DFT results

| crystal | space group | system | functional | remark | result |
|---|---|---|---|---|---|
| inward hopping of O at the Si termination of Mo3Si(110) | - | O coverage 4.4 nm⁻² (3 per cell), least strongly bound atom, lowest-energy subsurface site at depth ≤ 2.15 Å → lowest-energy site at depth 2.15–4.3 Å, others stay on the surface | BEEF-vdW on rescaled rev-vdW-DF2 geometries | not checked against measurements; a host atom moved far off its site; not the effective barrier, as the route passes a lower minimum that would trap the atom | ETS − EIS without zero-point energy 2.12 eV |
| gas-phase dissociative electron attachment e⁻ + AlMe2(NC4H8) → AlMe2 + NC4H8⁻ | - | ligand: pyrrolidino | PBE0-D3(BJ)//ωB97X-D3(BJ) | not checked against measurements | thermochemical threshold at 0 K 3.38 eV |
| ordered In0.25Al0.75P | P-43m, no. 215 | lead incorporated on the aluminum sublattice (Pb_Al), atomically ordered alloy | DD-RSH-CAM | - | shortest Pb–P separation, defect charge +1 2.57 Å; off-center displacement of Pb (charge state +1) 0.00 Å; shortest Pb–P separation, defect charge -1 2.75 Å; off-center displacement of Pb (charge state -1) 0.17 Å |
| zinc-blende GaAs | F-43m | Ga on As's site next to S on As's site, charge 0, spin 1/2, about C1 symmetry, nucleus: Ga with 1 Ga at 2.43 Å and 3 As at 2.46 to 2.51 Å, 2.43 Å from the atom with the most spin | r2SCAN on HSE06 geometries | sensitive to the k-mesh | Voronoi atomic spin population ρ 0.061 electrons |
| monoclinic zirconia | - | tantalum-chlorine pair (Ta_Zr–Cl_O), charge +1, spin 1/2, on the O site with 3 Zr at a mean 2.09 Å, about C1 symmetry, nucleus: Zr with 7 O at 2.04 to 2.32 Å, 4.0 Å from the atom with the most spin | DFT-HSE06 | hardly checked against measurements for such a metal; the isotropic part is numerically unsure by about 3 MHz; the isotropic part lacks core polarization | isotropic component of the ⁹¹Zr hyperfine tensor 4.04 MHz |
| the aqueous cleavage of the Ti-O bond of TiF3-OSi(OH)3 (a cluster model of a silicate of Ti) by HCl | - | 3 further explicit waters, etchant at 1 mol/L, its parts already together, a path on which the metal first binds the new group | ωB97M-V/SMD//B3LYP-D4 | this method missed its lab check; includes the metal's uptake of water; the metal may hold too few waters; forms with a further bridge, which can be much lower, were left out | E_elec(RC) rel. to isolated reactants -104.3 kJ mol⁻¹; electronic energy of transition state 1 (titanium–chlorine bond formation) referenced to the infinitely separated reactants -67.7 kJ mol⁻¹; electronic energy of the first intermediate (bond intact, new non-water ligand on the metal) relative to the separated reactants -99.4 kJ mol⁻¹; ΔE_elec of the H-transfer transition state TS2 vs. separated reactants -83.6 kJ mol⁻¹; electronic energy, with respect to the isolated reactants, of the second intermediate with the bond unbroken and a new group other than H2O bound to the metal centre -90.7 kJ mol⁻¹; electronic energy change from the isolated reactants to the product complex -97.9 kJ mol⁻¹ |
| bare Ta(110) | - | C atom (in C10H8Mg; bonded to H, 2 C and Mg; one of 5 alike) of reacted MgCp2 (split into C10H8Mg (on Ta) and 2 × H (on Ta)), coverage 0.81 per nm² | RPBE ΔSCF on r2SCAN+rVV10 geometries | not checked against measurements; other products may be lower | core-level C 1s binding-energy shift (relative to C bonded to H, 2 C and Mg in gaseous MgCp2, after adding the adsorbate-free surface's work function) -0.84 eV |
| antipolar o-Hf0.5Zr0.5O2 (010) film (Pbca, freestanding, 6 cation layers thick) | - | 10.0 × 5.2 × 5.1 Å cell setting, Hf/Zr ordered in alternate layers, 2 O removed per 51 Å² of each surface and 2 F added per atom removed | one-shot HSE06 on r2SCAN+rVV10 orbitals and geometries | this method missed its lab check; the k-mesh can miss a band edge | IP (bulk VBM, higher-vacuum-level side) 9.17 eV; ionisation energy from the bulk band edge (face with the lower vacuum level) 8.99 eV |
| non-crystalline Ga-Zn oxide of metal composition Ga:Zn = 5:1 | - | O atom (bonded to 2 Ga and 1 Zn; 3.89 Å from the defect) at interstitial H (charge -1; as H on metal; nearest metals Ga at 1.6 Å, Ga at 2.1 Å, Ga at 2.5 Å, Ga at 3.0 Å and Ga at 3.7 Å) | DFT-r2SCAN | such values missed their lab check; a learned potential made the glass; usually not the lowest form at this charge; includes a lasting rearrangement of the glass | ¹⁷O quadrupole coupling constant (C_Q) 4.80 MHz; quadrupolar asymmetry 0.62 |
| Aurivillius-phase strontium bismuth tantalate | Cmc21, no. 36 | gallium incorporated on the bismuth sublattice (Ga_Bi) | DFT-HSE06 | a charge may not be stable; a lower state may be missing; the host's gap is unsure | (0/2-) CTL below the CBM 0.13 eV |
| monoclinic HfO2 | P21/c | Ca on Hf's site next to interstitial H, charge 0, spin 1/2, about C1 symmetry, nucleus: O with 2 Hf at 2.07 to 2.12 Å, 1 O at 2.31 Å and 1 Ca at 2.48 Å, with the most spin | DFT-HSE06 | this charge is never the stable one | spin-up minus spin-down p occupation in the atom's PAW sphere 0.528 electrons |
| clean (110) surface of molybdenum | - | surface Mo atom (bonded to H and 10 Mo; level with the adsorbate-free surface's top heavy atom) beside intact adsorbed Hf(OtBu)4, adsorbed at a surface density of 0.65 × 10¹⁴ per cm² | r2SCAN on r2SCAN+rVV10 geometries | - | ground-state QTAIM charge of Mo 0.03 e; Mo Bader charge (core-hole state, incl. hole charge) -0.40 e |
| the reaction Al(CH3)2Cl* → Al(CH3)Cl* + CH3* on Al-terminated θ-CuAl2(001) precovered with 3.8 (Cp) per nm² | - | 1.83 nm² cell | RPBE//rev-vdW-DF2 | the barrier may be far too high, as the path may not begin at the reactant's lowest pose; the layer rearranges into a higher form than its reference, and a lower one may exist; the search may have missed a lower arrangement of the layer; it binds differently on the clean surface; the clean surface's cell may differ in width | change in apparent activation energy relative to the clean surface, both measured from the gas phase 2.43 eV |
| wurtzite gallium nitride | P63mc, no. 186 | silicon-manganese pair (Si_Ga–Mn_Ga), charge +1, spin 2, about Cs symmetry, nucleus: N with 1 Mn at 1.94 Å and 3 Ga at 1.95 to 1.98 Å, 1.94 Å from the atom with the most spin | r2SCAN on HSE06 geometries | in a test radical the isotropic part was over 25% off the all-electron value | isotropic part of the nitrogen-14 hyperfine tensor -0.93 MHz; ¹⁴N dipolar HFCC A_dip (A∥ = A_iso + 2A_dip) -1.19 MHz |
| saddle-point configuration for an inward S hop at the Si-terminated CoSi2(111) surface | - | S coverage 2.0 atoms/nm², between the most stable surface site and the most stable subsurface site up to 2.58 Å deep | rev-vdW-DF2 | the saddle leads to a state with a displaced host atom | perpendicular height of sulfur measured from the outermost atoms of the clean surface -1.66 Å; S–Si nearest-neighbour distance 2.14 Å; S–Co nearest-neighbour distance 2.16 Å; net charge on sulfur (Bader partitioning) -1.12 e |
| a single Rh adatom on bare monoclinic WO3(001) | - | unreacted with the surface | rev-vdW-DF2 | the same calculation in r2SCAN+rVV10 missed its lab check | energy required to remove the adatom from the surface to vacuum as a free atom 3.38 eV |